DFT results

At the GGA-PBEsol level, the band of the antisymmetric deformation of CH3 bonded to Si (10 modes per cell) at the reacting site after the step O-H* + SiMe3(NMe2) → O-SiMe3* + HNMe2 on α-cristobalite SiO2(101) with 2.4 OSiMe3 and 2.4 OH per nm² (1.6 nm² cell) (remark: not checked against measurements; one of several forms of this termination; the product may have lower forms; rough, from few k-points) shows an integrated IR absorption intensity per cell, summed over both in-plane polarisations of 44 km/mol.